Calculated properties

With HISS, we obtain for the (10-10) surface of CoPt2 [P-62m] (6.3 Å film) (remark: doubtful) a work function of 5.0 eV.
Calculations on HfZr5P6 [C2/m] with r2SCAN yield a density of states within about 0.4 eV of the Fermi level of 0.495 states/eV per atom.
Calculations on the (110) surface of AlNb3Ru4 [P4/mmm] (10.8 Å film) with r2SCAN yield a density of states within about 0.2 eV of the Fermi level of 0.635 states/eV per atom.
With rev-vdW-DF2, we obtain for vanadium replacing platinum in Al3Pt2 [P-3m1] (1 in 18) a density of states within about 0.4 eV of the Fermi level of 0.262 states/eV per atom, a spin polarisation near the Fermi level of 4.43 %, a net spin moment of the cell of 3.133 μB and a largest spin moment on one atom of 2.123 μB.
Calculations on Ga4HfMg4Rh4Zr3 [P-43m] with HSE06 yield a calculated band gap of 0.0 eV.
With vdW-DF2, we obtain for the (001) surface of IrO5Ti2 [C2/m] (9.7 Å film) a calculated band gap of 0.4 eV.
With PBEsol, we obtain for the (110) surface of BH3Na [P-1] (11.2 Å film) an electron affinity of 0.8 eV.
With HSE03, we obtain for δ′-dititanium nitride a density of states within about 0.4 eV of the Fermi level of 0.339 states/eV per atom.
With PBEsol, we obtain for the point defect Cu_Mn in Cu2Sb-type manganese aluminum germanide [P4/nmm] (1 in 8) a density of states within about 0.4 eV of the Fermi level of 0.506 states/eV per atom, a spin polarisation near the Fermi level of -26.21 %, a net spin moment of the cell of 12.52 μB and a largest spin moment on one atom of 1.967 μB.
Calculations on the point defect As_Te (site 1 of 2) in ordered CdSe0.6Te0.4 [Cm] (1 in 6) with PBEsol (remark: doubtful: the moment doesn't fit the electron count, so bands are partly filled on this k-mesh) yield a net spin moment of the cell of 0.518 μB and a largest spin moment on one atom of 0.077 μB.
With r2SCAN-L, we obtain for S substituting for O (3-fold site) in PdAgO3 [Cmmm] (1 in 18) a density of states within about 0.4 eV of the Fermi level of 0.396 states/eV per atom.
Calculations on the (11-20) surface of MgPb3S5Sn [R3m] (4.0 Å film) with SCAN yield a calculated smallest direct gap of 2.163 eV.